Computed values

Calculations on the aqueous cleavage of the Si-O bond of Si(OH)2-O in the ring Si(OH)2O(SiH2O)2 (a cluster model of strained SiO2) by HF2⁻ with NH4⁺ (explicit solvation by 3 extra waters, 1 molar etchant in preassociated form, associative channel) with ωB97M-V/C-PCM//B3LYP-D4 (remark: this method missed its lab check) yield a Gibbs energy barrier at 25 °C (largest rise from the reactants or any minimum reached first) of 59.8 kJ/mol and a log10 of the Eyring rate per bond in s⁻¹ (25 °C, 1 mol/L of preassociated etchant) of 2.3.

With r²SCAN+rVV10, we obtain for the reaction F(g) → F(surface) on rearranged bare C54-TiSi2(001) carrying 0.6 adsorbed F per nm² (periodic surface cell, 1.57 nm² in area) (remark: not checked against measurements; a rebuilt layer, which a real surface needn't reach) a mean reaction energy (from zero up to this coverage) of -5.64 eV.

Calculations on gaseous InMe2(NHtBu) (name: (tert-butylamido)dimethylindium) with binary-encounter-Bethe (BEB) theory on G0W0 levels//ωB97X-D3(BJ) (remark: this method missed its lab check) yield a peak total electron-impact ionization cross section of 26.0 Å².

Calculations on interstitial Ni in a-SiOₓ with stoichiometry parameter x = 1.75 (q = -1, ensemble mean over amorphous models, lowest-energy site in each) with r²SCAN (remark: the glass is a bond-switching model) yield a net spin moment of 1 μB.

With r²SCAN on r²SCAN+rVV10 geometries, we obtain for a C atom (in C6H17N2Si; bonded to 3 H and Si) of reacted SiMe2(NMe2)2 (split into C6H17N2Si (on N and Si) and H (on N)) on clean (0001) surface of β-Si3N4 (adsorbate coverage of 0.67 per nm²) (remark: the surface is metastable, as it has a lower form; other products may be lower) a Bader charge of C (ground state) of -0.65 e, a Bader charge of C (with the core hole, counting its charge) of -1.36 e and an adsorbate's gain of Bader electrons with the core hole (which overstates the charge transfer) of 0.22.

With ωB97M-V//r²SCAN+rVV10, we obtain for adsorbed N2 on rutile TiO2(110) after fluorination to 5.2 terminal plus 5.2 bridging F per nm² (associative (non-dissociative) adsorption at 0.87 nm⁻²) (remark: not checked against measurements; depends on the slab's thickness; the surface is metastable, as it has a lower form) an adsorption energy (negative if bound) of -0.13 eV.

Calculations on the gas-phase dissociative ionization e⁻ + Fe(acac)3 → Fe(acac)2⁺ + acac + 2 e⁻ (acac: acetylacetonato) with B2GP-PLYP-D3(BJ)//ωB97X-D3(BJ) (remark: not checked against measurements) yield a thermochemical threshold energy at 0 K of 9.06 eV.

With HSE, we obtain for carbon substituting for hafnium near the interface of amorphous HfO2 on amorphous InGaZn4O7 (d = 1.2 Å from interface 1 into a-HfO2, local coordination 5 × O) (remark: one site in one model; includes a wider rearrangement of the stack; involves a charge at which the stack's own anions bond to each other; this method missed its lab check) an effective correlation energy U (charge +1) of -1.32 eV.

With r²SCAN on HSE06 geometries, we obtain for Br on O's site in beta-Ga2O3 (space group C2/m) (charge +2, spin 1/2, on the O site with 3 Ga at a mean 1.91 Å, about C1 symmetry) (remark: this charge is never the stable one) a net spin on all the Br atoms of 0.25 electrons, a net spin on all the Ga atoms of -0.01 electrons and a net spin on all the O atoms of 0.75 electrons.

Calculations on the breaking by water, helped by NH3, of the Si-Si bond of an edge SiH(OH)-Si on a ten-atom silicon cage capped with H (a (100)-face cluster model of silicon), in aqueous solution (3 more waters included explicitly, 1 mol dm⁻³ etchant, proceeds directly with no adduct) with ωB97M-V/C-PCM//B3LYP-D4 (remark: this method missed its lab check) yield a Gibbs energy barrier at 25 °C (largest rise from the reactants or any minimum reached first) of 53.7 kJ/mol and a log10 of the Eyring rate per bond in s⁻¹ (25 °C, 1 mol/L of etchant) of 3.4.

Calculations on diffusion of the interstitial H along the Σ5 (310)[001] symmetric tilt grain boundary in fluorite CoSi2 with r²SCAN (remark: not checked against measurements) yield a segregation energy from the same defect in bulk CoSi2 (negative if bound) of -0.84 eV.

With rev-vdW-DF2//r²SCAN+rVV10, we obtain for the ligand transfer O* + BF3 → O-BF2* + F*, which hands F to a top Al atom (originally bonded to 3 O) on pristine α-Al2O3(0001) (periodic surface cell, 1.37 nm² in area) (remark: not checked against measurements) an activation barrier (from the adsorbed state) of 0.03 eV, a transition-state energy (relative to the separated reactants) of -1.52 eV and an overall barrier (largest rise from any state to a later one) of 0.03 eV.

With transition-state theory on HSE06-D3(BJ) on r²SCAN+rVV10 geometries, we obtain for one Se atom on a free-standing h-BN sheet, one layer thick, with a 21.8° tilt boundary of pentagonal and heptagonal rings containing B–B bonds (two-sided asymmetry of the relaxed defect, with one side defined as upper) (remark: not checked against measurements; bonds of the sheet break open; the atom probably desorbs more easily than it passes; rough, by a factor of ten or more; no tunnelling) a log10 of the rate of crossing the barrier through the sheet in s⁻¹ (from where it lands from above, 25 °C) of -83.1 and a log10 of the rate of crossing the barrier through the sheet in s⁻¹ (from where it lands from above, 400 °C) of -30.0.

With r²SCAN with half a core hole, we obtain for an O atom (neighbours Ga at 1.87 Å (which has 6 O), In at 2.08 Å (6 O), In at 2.12 Å (5 O); 3.84 Å from the defect) at an O vacancy (charge +2; the missing O was bonded to 2 In and 2 Zn; nearest metals In at 1.8 Å, Zn at 2.0 Å, Zn at 2.3 Å, In at 3.0 Å and Ga at 3.3 Å) in a-In–Ga–Zn–O with cation ratio In:Ga:Zn = 2:3:1 (broadened by 1 eV, energy scale aligned to the experimental peak of ZnO) (remark: such values missed their lab check; a learned potential made the glass) a peak energy of the O K-edge absorption (5th of 5 peaks) of 546.1 eV.

With HSE, we obtain for the Fe-N pair (Fe_Ga–N_i) in GaN (ground-state structure at each charge state q) (remark: not checked against measurements) a change in formation energy at a hydrostatic volume change of -1.5% (charge +1, Fermi level at the valence band top) of 225 meV, a change in formation energy at a hydrostatic volume change of +1.5% (charge +1, Fermi level at the valence band top) of -221 meV, a change in formation energy at -2% biaxial strain in the (001) plane (charge +1, Fermi level at the valence band top) of 621 meV, a change in formation energy at +2% biaxial strain in the (001) plane (charge +1, Fermi level at the valence band top) of -482 meV, a change in formation energy at -1% strain under uniaxial stress along [100] in the most favourable orientation (charge +1, Fermi level at the valence band top) of 83 meV and a change in formation energy at +1% strain under uniaxial stress along [100] in the most favourable orientation (charge +1, Fermi level at the valence band top) of -98 meV.

With binary-encounter-Bethe (BEB) theory on Hartree-Fock orbitals with an ωB97M-V threshold, we obtain for gaseous Ga(SiH3)3 (name: tris(silyl)gallium) (remark: this method missed its lab check) a peak total electron-impact ionization cross section of 16.8 Å².

With HSE06 ΔSCF, we obtain for an Al atom (bonded to 4 O at 1.74 to 1.80 Å; 2.5 Å from the defect's centre; 1.6 Å into the amorphous Al2O3 from the interface at the N face (000-1) of GaN) at an N vacancy (charge +3; 0.9 Å into the GaN from the interface at the N face (000-1) of GaN) in a stack of Al2O3 on (0001) GaN (remark: atoms' shifts narrowly missed their lab check; one small model of the interface; the glass has partly ordered; the frozen core made Al's shifts 12% off in test molecules) a core-level Al 2p binding-energy shift (relative to the same atom without the defect) of 1.37 eV.

With r²SCAN+rVV10, we obtain for the band of the symmetric Mo-C stretch of CH3 bonded to three Mo (one mode per cell) at the reacting site after the step OMe* → O* + CH3* (earlier: OMe is adsorbed alone) on bare Mo(110) (1.1 nm² cell) (remark: the product may have lower forms) a mean length of the stretching bonds of 2.357 Å and a Cartesian force constant between the bond's two atoms (along the bond) of 3.4 eV/Å².

Calculations on rutile TiO2 codoped with 1 Pb_Ti and 2 F_O per 16 f.u. (relaxed to zero stress, lowest-energy configuration sampled, SG C2) with HSE06 on r²SCAN+rVV10 geometries (remark: not checked against measurements; the rutile cell can't hold a distortion that may lower it) yield a calculated band gap of 1.82 eV.

Calculations on the band of the O-C stretch of CH bonded to two C and O (mixed with the C-C stretch of CH3 bonded to C; one mode per cell) at the reacting site before the step O-AlMe(OiPr)* + H2O → O-Al(OH)(OiPr)* + CH4 (earlier: AlMe2(OiPr) monomer binds at O-H and loses Me as CH4) on amorphous InGaZnO4 with 6.9 OH per nm² (1.2 nm² cell) with GGA-PBEsol (remark: not checked against measurements; one small patch, and a learned potential made the glass) yield an infrared intensity (per cell, field normal to the surface) of 16 km/mol.

Calculations on the aqueous cleavage of the Si-O bond of Si(OH)3-OAl(OH)3⁻ (a cluster model of a silicate of Al) by F⁻ (3 added explicit waters, c(etchant) = 1 mol/L, associative path instead of the lowest path located) with PBE0-D3(BJ)/SMD//B3LYP-D4 (remark: this method missed its lab check; continuum solvation is poor at so high a charge; the metal has fewer neighbors than in many solids, so may react far more easily than its film; the metal may hold too few waters; forms with a further bridge, which can be much lower, were left out) yield a Gibbs energy barrier at 25 °C (largest rise from the reactants or any minimum reached first) of 97.7 kJ/mol.

With one-shot HSE06 on r²SCAN+rVV10 orbitals and geometries, we obtain for a freestanding HfO2 membrane with (001) faces and 4 cation layers, derived from the tetragonal P42/nmc polymorph (both surfaces with 2 × (2 F in place of one O) per 25 Å² cell each, indexed to a 3.6 Å × 3.6 Å × 5.2 Å cell) (remark: not checked against measurements; the film left that phase as it relaxed, and what it became depends on the search; the k-mesh can miss a band edge) an electron affinity (mean of both faces) of 2.50 eV.

Calculations on Na incorporated on the Al sublattice (Na_Al) in Al8SbAs7 (space group F-43m) (ordered-alloy host, Wyckoff position 16e, coordinated by 4 As atoms (mean bond length 2.48 Å), elemental reservoirs) with r²SCAN with HSE06 band edges (remark: not checked against measurements) yield a formation energy with Fermi level in mid gap of 2.26 eV and a most stable charge with Fermi level in mid gap of -1 e.

Calculations on an O atom (bonded to 3 In and 1 Zn; 3.54 Å from the defect) at interstitial H (charge -1; as a hydroxyl; nearest metals Zn at 2.3 Å, Zn at 2.5 Å, In at 2.8 Å, Zn at 3.3 Å and In at 3.3 Å) in amorphous In-Zn oxide (In:Zn = 1:1) with LAK on r²SCAN geometries (remark: such values missed their lab check; a learned potential made the glass; it may ionize in a larger cell; metals trap two of the electrons, and in HSE06 such forms are almost never as stable as charge +1) yield a quadrupole coupling C_Q of ¹⁷O of 1.11 MHz.

Calculations on the reaction of H3PO4 with GeH(SiH3)2–OH (model compound for SiGe) that cleaves the Ge–O linkage in aqueous solution (3 additional explicit H₂O, etchant at 1 mol L⁻¹, associative reaction path) with ωB97M-V/SMD//B3LYP-D4 (remark: this method missed its lab check; no saddle was found, so a constrained structure stands in for it) yield an electronic energy of the second transition state relative to the separated reactants (Ge-O breaks) of -50.1 kJ/mol.

Calculations on an O vacancy with added H near the interface of SiO2 on the polar faces of 4H-SiC (model 3) (0.8 Å into the a-SiO2 from interface 1, (0001) Si face of 4H-SiC in contact with SiO2) with HSE (remark: one site in one model; the passivant doesn't stay bonded at the defect; not checked against measurements) yield a binding energy (positive if bound) relative to a free H atom (charge +2 before and after) of 2.47 eV.

Calculations on a short-circuited RuAl(110)/Hf0.5Zr0.5O2(001)/RuAl(110) capacitor with a ferroelectric Pca2_1 film (film 8 cation planes thick, ordered alloy, RuAl (CsCl type) coherently strained to the film, abrupt single-domain model, polarization relative to cubic fluorite, top interface with 1/2 O added per outermost cation, polarized toward the top interface) with PBEsol with a finer k-mesh on r²SCAN+rVV10 geometries (remark: the same calculation in HSE06 missed its lab check) yield an electron barrier (interface that the polarization points away from) of 1.38 eV, an electron barrier (interface that the polarization points toward) of 1.44 eV, a hole barrier (interface that the polarization points away from) of 2.66 eV and a hole barrier (interface that the polarization points toward) of 2.59 eV.

With PBEsol on HSE06 geometries, we obtain for N on O's site next to Si on Hf's site in HfSiO4 (space group I41/amd) (charge 0, spin 1/2, about Cs symmetry) a net spin on all the Hf atoms of -0.01 electrons, a net spin on all the N atoms of 0.81 electrons, a net spin on all the O atoms of 0.19 electrons and a net spin on all the Si atoms of 0.01 electrons.

Calculations on CH adsorbed on silicon-terminated NiSi2(111) after deposition of 15.6 at./nm² of silicon (slab area 1.15 × 10⁻¹⁴ cm² per cell) with optB88-vdW//rev-vdW-DF2 (remark: the same calculation in rev-vdW-DF2 missed its lab check on clean surfaces; the surface itself rearranges; an adsorbed state may be short-lived) yield a formation energy (against CH4(g) and H2(g)) of 1.91 eV and a change in adsorption energy from the clean surface (positive if weaker) of 0.11 eV.

Calculations on an O atom (neighbours Zn at 1.99 Å (which has 3 O), Zn at 2.06 Å (4 O), In at 2.12 Å (5 O), In at 2.19 Å (6 O); 2.0 Å from the defect) at an O vacancy (charge 0; the missing O was bonded to 3 In and 1 Zn; nearest metals In at 1.8 Å, In at 2.0 Å, Zn at 2.5 Å, In at 2.7 Å and In at 3.5 Å) in amorphous indium zinc oxide with an atomic In:Zn ratio of 1:3 (broadened by 1 eV, energy scale aligned to the experimental peak of ZnO) with LAK with a full core hole on r²SCAN geometries (remark: such values missed their lab check; a learned potential made the glass; it may ionize in a larger cell) yield an onset of the O K-edge absorption (where the cross-section reaches 0.25 Mb) of 531.59 eV, a centroid of the O K-edge absorption (over 528 to 548 eV) of 538.44 eV, a peak energy of the O K-edge absorption (1st of 3 peaks) of 533.9 eV, a peak energy of the O K-edge absorption (2nd of 3 peaks) of 539.2 eV and a peak energy of the O K-edge absorption (3rd of 3 peaks) of 543.5 eV.

Calculations on a Co interstitial defect (Co_i) in zinc-blende SiGe (an ordered alloy, charge +1, spin 1, about Td symmetry, nucleus: Si with 4 Ge at 2.40 to 2.44 Å and 1 Co at 2.45 Å, 2.45 Å from the atom with the most spin, mean of 4 alike) with r²SCAN on HSE06 geometries (remark: the isotropic part lacks core polarization) yield an isotropic ²⁹Si hyperfine coupling a of -10.4 MHz and an axial ²⁹Si hyperfine coupling b (A∥ = a + 2b) of 1.32 MHz.

Calculations on an ordered monolayer of the alkene C12H7F17 (Si-H* + R-CH=CH2 → Si-CH2CH2R*, R = 1H,1H,2H,2H-perfluorodecyl) on Si(110), with one H on each top Si atom with r²SCAN+rVV10 on rev-vdW-DF2 geometries (remark: this kind of calculation missed its lab check) yield a packing density with the lowest energy per molecule (out of 2.39 and 3.19) of 3.19 molecules/nm².